Simulation summary

PBEsol ΔSCF on r2SCAN+rVV10 geometries run on a-SiO2 (4.1 OH/nm²), C atom (in C4H8O; bonded to 2 H and 2 C; C-C 1.52 Å) of reacted butanal (inserted into a surface Si-O bond), coverage = 0.69/nm2 (remark: its lab check passed, but had no case like this; one small patch, and a learned potential made the glass; the surface is metastable, as it has a lower form; other products may be lower) finished: C 1s BE (vs. E_vac of the adsorbate-free surface, one-point calibration to experiment) = 290.20 eV
PBEsol ΔSCF on r2SCAN+rVV10 geometries run on a-HfO2 (6.7 OH/nm²), C atom (in C8H25N4Sn; bonded to 3 H and N; one of 8 alike) of reacted Sn(NMe2)4 (turned into C8H25N4Sn (with H from the slab, on Hf and O)), coverage = 0.84/nm2 (remark: its lab check passed, but had no case like this; one small patch, and a learned potential made the glass; other products may be lower) finished: C 1s BE (vs. E_vac of the adsorbate-free surface, one-point calibration to experiment) = 290.32 eV
PBEsol ΔSCF on r2SCAN+rVV10 geometries run on Si(100)-(2×1) with the dangling bond of every dimer atom saturated by one H, C atom (in C5H3F6O2; bonded to H and 2 C) of reacted hexafluoroacetylacetone (enol) (turned into C5H3F6O2 (with H from the slab, on Si)), coverage = 0.85/nm2 (remark: its lab check passed, but had no case like this; other products may be lower) finished: C 1s BE (vs. E_vac of the adsorbate-free surface, one-point calibration to experiment) = 289.47 eV
HSE06 ΔSCF on r2SCAN+rVV10 geometries run on a-Al2O3 (7.2 OH/nm²), C atom (bonded to 2 H, N and C) of intact adsorbed HNEtMe, coverage = 0.90/nm2 (remark: one small patch, and a learned potential made the glass; the surface is metastable, as it has a lower form) finished: C 1s BE (vs. E_vac of the adsorbate-free surface, one-point calibration to experiment) = 291.31 eV
r2SCAN ΔSCF on r2SCAN+rVV10 geometries run on Ru(0001) surface with a monolayer of hydrogen adsorbed at fcc hollow sites, C atom (in C10H31N5Ta, which has no bond to the surface; bonded to 3 H and N; one of 10 alike) of reacted Ta(NMe2)5 (turned into C10H31N5Ta (with H from the slab, with no bond to the surface)), coverage = 0.99/nm2 (remark: its lab check passed, but had no case like this; other products may be lower; the hole is probably overscreened in this small cell; a charge-transfer final state, so the main line may lie higher) finished: E_B(C 1s) (E_F = 0, calibrated to one experimental line) = 286.67 eV
PBEsol ΔSCF on r2SCAN+rVV10 geometries run on bare Mo(110), C atom (in C5H5; bonded to H and 2 C, and to Mo of the surface) of the adsorbed product of the step RuCp2 → Ru(C5H5)* + C5H5*, coverage 0.89 per nm² (remark: its lab check passed, but had no case like this; the product may have lower forms) finished: E_B(C 1s) (E_F = 0, calibrated to one experimental line) = 284.16 eV